First-principles data

Q: What does DFT-PBEsol give for rutile-structured TiO₂ ((110) film strained 50% of the way to the lattice of MoO2, space group Imma, the ideal rutile cell's axes a ≤ b, single domain at 0 K and fixed strain) (remark: the same calculation in r2SCAN+rVV10 missed its lab check; undoped rutile TiO2 comes out much too soft)?
A: The lowest principal value of the static dielectric constant κ is 84.0, the second-largest eigenvalue of the total (electronic + ionic) dielectric tensor is 124 and the static dielectric constant κ along the highest-permittivity principal axis is 198.

Task: estimate the HSE06 ΔSCF on r²SCAN+rVV10 geometries result for a C atom (in C2H6In; bonded to 3 H and In; one of 2 alike) of reacted InMe3 (split into C2H6In (on N) and CH3 (on Si)) on amorphous Si₃N₄ surface with 4.3 NH₂ and 4.3 NH groups per nm² (adsorbate coverage of 0.86 per nm²) (remark: not checked against measurements; one small patch, and a learned potential made the glass; the surface is metastable, as it has a lower form; other products may be lower).
Answer: C 1s core-level shift relative to C bonded to 3 H and In in gas-phase InMe3 -1.32 eV

Q: What does transition-state theory on r²SCAN+rVV10 give for the reaction O-H* + Ta(NMe2)5 → O-Ta(NMe2)4* + HNMe2 (Ta(NMe2)5 = pentakis(dimethylamido)tantalum) at a full inhibitor layer of acetic acid (bound by AcOH + OH* → C2H3O2* + H2O; 3.4 per nm²) on amorphous SiO2 with 4.1 OH per nm² (1.45 nm² cell, gas at 10 Pa) (remark: not checked against measurements; one patch of a glass that a learned potential made; the slab has a lower form; with estimated vibrations)?
A: The log10 of the net rate per site in s⁻¹ at 150 °C, ignoring competing reactions is -14.4, the log10 of the net rate per site in s⁻¹ at 250 °C, ignoring competing reactions is -12.6 and the log10 of the net rate per site in s⁻¹ at 350 °C, ignoring competing reactions is -11.4.

Q: What does optB88-vdW//r²SCAN+rVV10 give for the reaction O-[C4H12NSi]* + HfCl4 → O-HfCl3* + [C4H12NSi]Cl* at a full inhibitor layer of bis(dimethylamino)dimethylsilane (bound by SiMe2(NMe2)2 + H* → SiC4H12N* + C2H7N; 2.0 per nm²), less one molecule per cell, on amorphous TiO2 with 4.1 OH per nm² (1.46 nm² cell) (remark: not checked against measurements; a higher saddle may lie on the way; one patch of a glass that a learned potential made)?
A: The saddle-point energy relative to the isolated reactants is -0.28 eV and the ΔE‡ (from the adsorbed state) is 1.54 eV.

Task: estimate the B2GP-PLYP-D3(BJ)//ωB97X-D3(BJ) result for the gas-phase dissociative ionization e⁻ + SiMe3(NMe2) → SiMe3⁺ + NMe2 + 2 e⁻ (remark: not checked against measurements).
Answer: thermochemical threshold at 0 K 10.21 eV

Q: What does r²SCAN on r²SCAN+rVV10 geometries give for a C atom (bonded to 3 H and Ga, and to Ti of the surface; one of 2 alike) of intact adsorbed GaMe3 on clean C54-TiSi₂(001) (adsorbate coverage of 0.64 per nm²) (remark: the thin slab distorts; the surface is metastable, as it has a lower form; at best metastable, as a reacted form is lower)?
A: The net Bader charge of the carbon atom in the ground state is -0.54 e, the Bader charge on C in the core-hole state, including the charge of the hole is -1.24 e and the increase in the adsorbate's Bader electron population with the core hole (an overestimate of the charge transfer) is 0.51.

Task: estimate the a collision-limit estimate on CCSD(T)//PBE0-D3(BJ) result for the gas-phase reaction Si(OMe)3(OPh) → Si(OMe)3 + OPh (remark: not checked against measurements).
Answer: log10 of an upper bound on the high-pressure rate constant in s⁻¹ at 200 °C -30.0, log10 of an upper bound on the high-pressure rate constant in s⁻¹ at 300 °C -21.3 and log10 of an upper bound on the high-pressure rate constant in s⁻¹ at 400 °C -15.2

Q: What does r²SCAN+rVV10 give for adsorption system of CH₂F₂ on hydroxylated Al₂O₃(0001) (α phase), 15.3 bridging OH nm^-2 (adsorbed as the whole molecule, 0.73 per square nanometre)?
A: The closest nonbonded contact between adsorbate F and surface H is 2.21 Å, the largest change in d(C–F) from the free to the adsorbed molecule is 0.016 Å and the largest change in d(C–H) from the free to the adsorbed molecule is -0.003 Å.

Q: What does r²SCAN+rVV10 give for the ligand transfer O* + Hhfac → O-H* + hfac*, which hands hfac to a top Mo atom (originally bonded to 6 O) on bare α-MoO3(010) (1.29 nm² cell) (remark: the slab may be too thin)?
A: The zero-point vibrational energy correction to the adsorption energy before reaction is 0 eV.

Task: estimate the DFT (r2SCAN) result for Ti on Al's site in a stack of amorphous Al₂O₃ between TiN(001) electrodes (site 2.0 Å from the electrode's outer plane (interface 1), 4 O neighbours, 8.6×10¹³ /cm²) (remark: one site in one model; the defect moves or rebonds away from this site).
Answer: defect-to-electrode electron transfer (Bader charge analysis) 0.02, d_min of the Ti atom (bond to O) 1.91 Å and Bader charge on Ti 2.00 e

Task: estimate the r²SCAN on r²SCAN+rVV10 geometries result for an N atom (in C2H7N, which has no bond to the surface; bonded to H and 2 C) of reacted Sn(NMe2)4 (split into C6H20N3Sn (with H2 from the slab, with no bond to the surface) and C2H7N (with H from the slab, with no bond to the surface)) on TiN(111) with a mixed O/OH termination (O:OH = 2:1) filling all sites of the next N layer (adsorbate coverage of 1.08 per nm²) (remark: an idealized termination; other products may be lower; the hole is probably overscreened in this small cell).
Answer: Bader charge on N in the core-hole state, including the charge of the hole -1.21 e and increase in the adsorbate's Bader electron population with the core hole (an overestimate of the charge transfer) 0.22

Task: estimate the rev-vdW-DF2 result for Br atom transfer from adsorbed SiBrCl₂ to the Si-terminated TaSi₂(101̄2) surface, leaving SiCl₂*.
Answer: r(Si···Br) of the scissile bond in the transition structure 3.15 Å, ν_imag of the transition state (magnitude, slab frozen) 54 1/cm, q_ads(TS), net Bader charge -0.65 e and ZPE(TS) − ZPE(reactant state) -0.01 eV

Task: estimate the DD-RSH-CAM result for Fe replacing C (FeC) in 4H-silicon carbide (2a site, CN = 4 (Si), d_avg = 1.89 Å) (remark: this method missed its lab check on levels).
Answer: free-to-bound emission linewidth at 300 K (electron capture in charge state +2) 0.42 eV

Q: What does HSE06 (partly with r²SCAN force constants) + T-matrix and Boltzmann transport give for Ge on Sb's site in AlSb (F-43m) (charge -1, no free-carrier scattering, 1e20 defects/cm³) (remark: the same calculation in r2SCAN missed its lab check on dopants that give free carriers; the defect's scattering is probably a little low)?
A: The κ_lat at 300 K with the defect modeled as a pure force-constant perturbation is 60.5 W/(m·K).

Q: What does r²SCAN+rVV10//rev-vdW-DF2 give for the elementary step Ta(NH₂)Br₅* → Ta(NH)Br₅* + H* on the N-terminated (101̄1) surface of ε-phase TaN (remark: the same calculation in rev-vdW-DF2 missed its lab check; a lower path, on which other bonds change too, may exist; the barrier may be far too high, as the path may not begin at the reactant's lowest pose)?
A: The intrinsic activation energy of the surface step, from the adsorbed reactant is 0.88 eV.

Task: estimate the hybrid DFT (HSE06) result for wurtzite-phase Ga₀.₇₅Sc₀.₂₅N in which 2.08% vacancies on the cation sublattice are compensated by 2.08% vacancies on the nitrogen sublattice (stress-free, Ga₃₅Sc₁₂N₄₇ SQS supercell, one configuration) (remark: not checked against measurements).
Answer: basal-plane static dielectric constant at fixed strain 10.07 and clamped static relative permittivity along the c axis 12.14